Computed values

Calculations on Sb substituting for Mo (5-fold site) in TlMo2O2Cl7 [P-1] (1 in 8) with DFT-r2SCAN yield a total spin moment m<sub>s</sub> of the cell of 6.999 μ_B and a max. atomic spin moment m<sub>s</sub> of 0.871 μ_B.
With r²SCAN+D3(BJ), we obtain for the Sb<sub>Cd</sub> defect in Mg<sub>2</sub>CdZnSe<sub>4</sub> [P3m1, no. 156] (on 1 of 4 sublattice sites) (remark: doubtful: the moment doesn't fit the electron count, so bands are partly filled on this k-mesh) a total spin moment m<sub>s</sub> of the cell of 0.889 μ_B and a max. atomic spin moment m<sub>s</sub> of 0.321 μ_B.
Calculations on Bi substituting for Te (site 6 of 7) in Mo3VSeTe7 [P3m1] (1 in 21) with rVV10 yield a total spin moment m<sub>s</sub> of the cell of 3.956 μ_B and a max. atomic spin moment m<sub>s</sub> of 1.242 μ_B.
Calculations on the neutral Vac<sub>V</sub> defect in Mg<sub>3</sub>VO<sub>4</sub> [Pm-3m, no. 221] (supercell of 32 atoms) with PBEsol+SOC (remark: doubtful: the moment doesn't fit the electron count, so bands are partly filled on this k-mesh) yield a total spin moment m<sub>s</sub> of the cell of 1.313 μ_B, a max. atomic spin moment m<sub>s</sub> of 2.317 μ_B and a maximum magnitude of the site-projected orbital moment of 0.189 μ_B.
With BEEF-vdW, we obtain for Co substituting for Hg in HgTe [P3221] (1 in 12) a total spin moment m<sub>s</sub> of the cell of 3 μ_B and a max. atomic spin moment m<sub>s</sub> of 2.099 μ_B.
With rVV10, we obtain for Fe substituting for S (site 1 of 3) in ZrS3 [P21/m] (2.78% Fe) a total spin moment m<sub>s</sub> of the cell of 2 μ_B and a max. atomic spin moment m<sub>s</sub> of 2.135 μ_B.
With DFT-r2SCAN, we obtain for Rb substituting for Ba (site 2 of 2) in BaTiO3 [C2221] (1 in 6) a total spin moment m<sub>s</sub> of the cell of 1 μ_B and a max. atomic spin moment m<sub>s</sub> of 0.479 μ_B.
Calculations on the neutral V<sub>Cs</sub> defect in Cs<sub>2</sub>PbCl<sub>2</sub>At<sub>2</sub> [I4/mmm, no. 139] (supercell of 35 atoms) with DFT-r2SCAN (remark: doubtful) yield a total spin moment m<sub>s</sub> of the cell of 0.498 μ_B and a max. atomic spin moment m<sub>s</sub> of 0.082 μ_B.
Calculations on the neutral B<sub>P</sub> defect in Ga<sub>3</sub>BN<sub>3</sub>P [P3m1, no. 156] (supercell of 32 atoms) with r²SCAN+D4 (remark: doubtful: the moment doesn't fit the electron count, so bands are partly filled on this k-mesh) yield a total spin moment m<sub>s</sub> of the cell of 0.625 μ_B and a max. atomic spin moment m<sub>s</sub> of 0.135 μ_B.
Calculations on the Ta<sub>Ti</sub> defect in orthorhombic CaTiO<sub>3</sub> [Pnma, no. 62] (dopant: Ta, 12.5%) with HLE16 (remark: doubtful: the moment doesn't fit the electron count, so bands are partly filled on this k-mesh) yield a total spin moment m<sub>s</sub> of the cell of 0.778 μ_B and a max. atomic spin moment m<sub>s</sub> of 0.196 μ_B.
Calculations on the neutral V<sub>Sn</sub> defect (site 1 of 3) in HfSn<sub>3</sub>S<sub>8</sub> [Pm, no. 6] (supercell of 24 atoms) with rVV10 (remark: doubtful) yield a total spin moment m<sub>s</sub> of the cell of 0.222 μ_B and a max. atomic spin moment m<sub>s</sub> of 0.043 μ_B.
With r²SCAN+rVV10, we obtain for Na substituting for Mg in MgPdF6 [R-3] (1 in 4) a total spin moment m<sub>s</sub> of the cell of 1 μ_B and a max. atomic spin moment m<sub>s</sub> of 0.124 μ_B.
Calculations on the Rb<sub>Sr</sub> defect in Sr<sub>2</sub>CaO<sub>3</sub> [P-3m1, no. 164] (on 1 of 8 sublattice sites) with DFT-r2SCAN yield a total spin moment m<sub>s</sub> of the cell of 1 μ_B and a max. atomic spin moment m<sub>s</sub> of 0.141 μ_B.
Calculations on the Ge<sub>Al</sub> defect in titanite-type CaAlTaO<sub>5</sub> (on 1 of 4 sublattice sites) with DFT-r2SCAN yield a total spin moment m<sub>s</sub> of the cell of 0.999 μ_B and a max. atomic spin moment m<sub>s</sub> of 0.202 μ_B.
With DFT-HSE06, we obtain for the C<sub>S</sub> defect (site 1 of 2) in 4H-ZnS (on 1 of 16 sublattice sites) (remark: doubtful) a total spin moment m<sub>s</sub> of the cell of 2 μ_B.
With r²SCAN+D3(BJ)-ATM, we obtain for the Bi<sub>Se</sub> defect (site 2 of 3) in SrPSe<sub>3</sub> [P2<sub>1</sub>/c, no. 14] (on 1 of 24 sublattice sites) a total spin moment m<sub>s</sub> of the cell of 1 μ_B and a max. atomic spin moment m<sub>s</sub> of 0.264 μ_B.
With vdW-DF2, we obtain for the Se<sub>Bi</sub> defect in Sr<sub>3</sub>Bi<sub>2</sub> [R-3c, no. 167] (on 1 of 12 sublattice sites) (remark: doubtful: the moment doesn't fit the electron count, so bands are partly filled on this k-mesh) a total spin moment m<sub>s</sub> of the cell of 0.779 μ_B and a max. atomic spin moment m<sub>s</sub> of 0.021 μ_B.
Calculations on the Mn<sub>Cu</sub> defect in SrYCuSe<sub>3</sub> [Cmcm, no. 63] (on 1 of 6 sublattice sites) with DFT-r2SCAN (remark: doubtful: the moment doesn't fit the electron count, so bands are partly filled on this k-mesh) yield a total spin moment m<sub>s</sub> of the cell of 4.222 μ_B and a max. atomic spin moment m<sub>s</sub> of 3.954 μ_B.
With M06-SX, we obtain for the neutral V<sub>Ga</sub> defect (site 1 of 2) in Ga<sub>4</sub>GeSiO<sub>10</sub> [P-1, no. 2] (supercell of 32 atoms) a total spin moment m<sub>s</sub> of the cell of 3 μ_B and a max. atomic spin moment m<sub>s</sub> of 0.750 μ_B.
With DFT-HSE06, we obtain for Cr substituting for Co in CoPt3 [Pm-3m] (1 in 8) (remark: doubtful) a total spin moment m<sub>s</sub> of the cell of 25.87 μ_B.
With r²SCAN+rVV10, we obtain for Ag substituting for Ta in KTaO3 [Pm-3m] (12.5% Ag) (remark: doubtful) a total spin moment m<sub>s</sub> of the cell of 0.074 μ_B and a max. atomic spin moment m<sub>s</sub> of 0.029 μ_B.
With DFT-r2SCAN, we obtain for the neutral V<sub>Cs</sub> defect in CsPO<sub>3</sub> [Pnma, no. 62] (supercell of 40 atoms) a total spin moment m<sub>s</sub> of the cell of 1 μ_B and a max. atomic spin moment m<sub>s</sub> of 0.083 μ_B.
Calculations on the Fe<sub>Ni</sub> defect in Mg<sub>3</sub>NiO<sub>4</sub> [Pm-3m, no. 221] (on 1 of 8 sublattice sites) with optPBE-vdW (remark: doubtful: the moment doesn't fit the electron count, so bands are partly filled on this k-mesh) yield a total spin moment m<sub>s</sub> of the cell of 2.197 μ_B and a max. atomic spin moment m<sub>s</sub> of 3.334 μ_B.
With DFT-HSE06, we obtain for the neutral V<sub>Fe</sub> defect in LiSr<sub>4</sub>Fe<sub>3</sub>O<sub>12</sub> [Im-3m, no. 229] (supercell of 40 atoms) a total spin moment m<sub>s</sub> of the cell of 19.02 μ_B and a max. atomic spin moment m<sub>s</sub> of 3.003 μ_B.
Calculations on the Hf<sub>In</sub> defect (site 1 of 2) in In<sub>2</sub>GaAl<sub>3</sub>P<sub>6</sub> [P3m1, no. 156] (on 1 of 6 sublattice sites) with MS1 (remark: doubtful: the moment doesn't fit the electron count, so bands are partly filled on this k-mesh) yield a total spin moment m<sub>s</sub> of the cell of 0.504 μ_B and a max. atomic spin moment m<sub>s</sub> of 0.227 μ_B.
Calculations on a neutral S-on-Ag antisite in NaAgGa2S4 [I-4] (32-atom cell) with optPBE-vdW yield a total spin moment m<sub>s</sub> of the cell of 0.999 μ_B and a max. atomic spin moment m<sub>s</sub> of 0.358 μ_B.
Calculations on S substituting for O (5-fold site) in LaFeO3 [Imma] (16.7% S) with HSE12s yield a total spin moment m<sub>s</sub> of the cell of 10 μ_B and a max. atomic spin moment m<sub>s</sub> of 4.226 μ_B.
Calculations on the neutral V<sub>Cl</sub> defect in Rb<sub>2</sub>ZrClBr<sub>5</sub> [I4mm, no. 107] (supercell of 36 atoms) with DFT-PBEsol yield a total spin moment m<sub>s</sub> of the cell of 1 μ_B and a max. atomic spin moment m<sub>s</sub> of 0.198 μ_B.
With DFT-r2SCAN, we obtain for the N<sub>O</sub> defect in Li<sub>6</sub>UO<sub>6</sub> [R-3m, no. 166] (on 1 of 24 sublattice sites) a total spin moment m<sub>s</sub> of the cell of 1 μ_B and a max. atomic spin moment m<sub>s</sub> of 0.474 μ_B.
Calculations on Fe substituting for Sn in CsRbSnI6 [F-43m] (1 in 4) with DFT-PBEsol (remark: doubtful: the moment doesn't fit the electron count, so bands are partly filled on this k-mesh) yield a total spin moment m<sub>s</sub> of the cell of 2.25 μ_B and a max. atomic spin moment m<sub>s</sub> of 2.203 μ_B.
Calculations on a neutral S vacancy (site 8 of 8) in a sheet of HfZr2TiS8 (36-atom cell) with DFT-PBEsol (remark: doubtful) yield a total spin moment m<sub>s</sub> of the cell of 0.438 μ_B and a max. atomic spin moment m<sub>s</sub> of 0.064 μ_B.
With TM, we obtain for a neutral Mo-on-Te antisite in Mo2S3Te [Pmc21] (24-atom cell) a total spin moment m<sub>s</sub> of the cell of 2 μ_B and a max. atomic spin moment m<sub>s</sub> of 1.769 μ_B.